Simulation summary

* HfCaH$_6$ (R$\bar{3}$m): AM05 electronic density of states near the Fermi level (within about 0.2 eV) 0.054 states/eV per atom